formula & space group & case & theory & remark & result \\
\hline
baddeleyite-type HfO$_2$ & - & interstitial N atom, charge +2, spin 1/2, about C1 symmetry, nucleus: O with 1 N at 1.36 Å and 3 Hf at 2.24 to 2.42 Å, 1.36 Å from the atom with the most spin & DFT-HSE06 & - & isotropic part of the ¹⁷O hyperfine tensor -14.4 MHz; oxygen-17 anisotropic hyperfine constant b, defined by A∥ = a + 2b -21.9 MHz; ¹⁷O nuclear quadrupole coupling e²Qq/h -11.9 MHz; asymmetry parameter η 0.39; site spin magnetisation (Voronoi-cell integration) 0.112 electrons; s-orbital spin population in the atom's PAW sphere 0.002 electrons \\
α-quartz SiO$_2$ & - & vacancy–Zr complex (V$_{O}$–Zr$_{Si}$), charge -1, spin 1/2, about C1 symmetry, nucleus: O with 2 Si at 1.60 to 1.68 Å, 3.91 Å from the atom with the most spin & DFT-HSE06 & - & isotropic part of the ¹⁷O hyperfine tensor -5.47 MHz; oxygen-17 anisotropic hyperfine constant b, defined by A∥ = a + 2b -1.91 MHz; ¹⁷O nuclear quadrupole coupling e²Qq/h -4.89 MHz; asymmetry parameter η 0.32; site spin magnetisation (Voronoi-cell integration) 0.015 electrons; s-orbital spin population in the atom's PAW sphere 0.001 electrons \\
β-Ga2O3 & C2/m & Cu on Ga's site, charge -1, spin 1/2, on the Ga site with 6 O at a mean 2.00 Å, about C1 symmetry, nucleus: O with 3 Ga at 1.84 to 2.02 Å and 1 Cu at 2.21 Å, 2.21 Å from the atom with the most spin & DFT-HSE06 & - & isotropic part of the ¹⁷O hyperfine tensor -11.1 MHz; oxygen-17 anisotropic hyperfine constant b, defined by A∥ = a + 2b -4.17 MHz; site spin magnetisation (Voronoi-cell integration) 0.018 electrons; s-orbital spin population in the atom's PAW sphere 0.001 electrons; N$_p$↑ − N$_p$↓ in the atom's PAW sphere 0.017 electrons \\
alpha-Al2O3 & R-3c & Sb on Al's site, charge -3, spin 1/2, about C1 symmetry, nucleus: O with 3 Al at 1.80 to 1.86 Å and 1 Sb at 2.12 Å, 2.12 Å from the atom with the most spin & DD-PBE0 on HSE06 geometries & this charge is never the stable one & isotropic part of the ¹⁷O hyperfine tensor -64.0 MHz; oxygen-17 anisotropic hyperfine constant b, defined by A∥ = a + 2b -10.9 MHz; ¹⁷O nuclear quadrupole coupling e²Qq/h -1.89 MHz; site spin magnetisation (Voronoi-cell integration) 0.078 electrons \\
ZnO & - & Sn replacing Zn, charge +1, spin 1/2, about C3v symmetry, nucleus: O with 4 Zn at 1.96 to 1.99 Å, 3.79 Å from the atom with the most spin, mean of 9 alike & DD-PBE0 on HSE06 geometries & probably depends on the cell's size & isotropic part of the ¹⁷O hyperfine tensor -18.8 MHz; oxygen-17 anisotropic hyperfine constant b, defined by A∥ = a + 2b -0.83 MHz; ¹⁷O nuclear quadrupole coupling e²Qq/h -0.37 MHz; site spin magnetisation (Voronoi-cell integration) 0.008 electrons \\
InGaZnO$_4$ & #10 & Zn antisite on the Ga site, Ga and Zn ordered in rows, charge +1, spin 1, about Cs symmetry, nucleus: O with 1 Ga at 1.93 Å and 2 Zn at 2.05 to 2.08 Å, with the most spin, mean of 2 alike & r²SCAN on HSE06 geometries & a mean over unlike nuclei or directions; in a test radical the isotropic part was over 25% off the all-electron value & isotropic part of the ¹⁷O hyperfine tensor 3.69 MHz; oxygen-17 anisotropic hyperfine constant b, defined by A∥ = a + 2b -25.5 MHz \\
HfZrO$_4$ & #7 & vacancy–C complex (V$_{O}$–C$_{O}$), polar orthorhombic phase, Hf and Zr in alternate (001) planes, charge +3, spin 1/2, on the O site with 1 Hf and 2 Zr at a mean 2.11 Å and the O site with 2 Hf and 1 Zr at a mean 2.11 Å, about C1 symmetry, nucleus: O with 2 Hf at 2.11 to 2.26 Å and 2 Zr at 2.15 to 2.29 Å, 2.64 Å from the atom with the most spin & r²SCAN on HSE06 geometries & in a test radical the isotropic part was over 25% off the all-electron value & isotropic part of the ¹⁷O hyperfine tensor -14.1 MHz; oxygen-17 anisotropic hyperfine constant b, defined by A∥ = a + 2b -3.54 MHz \\
cassiterite (SnO$_2$) & - & vacancy–F complex (V$_{Sn}$–F$_{O}$), charge -2, spin 1/2, about C1 symmetry, nucleus: O with 2 Sn at 2.07 to 2.10 Å, with the most spin & DD-PBE0 on HSE06 geometries & - & isotropic part of the ¹⁷O hyperfine tensor -50.8 MHz; oxygen-17 anisotropic hyperfine constant b, defined by A∥ = a + 2b -134 MHz; ¹⁷O nuclear quadrupole coupling e²Qq/h -14.2 MHz; site spin magnetisation (Voronoi-cell integration) 0.913 electrons \\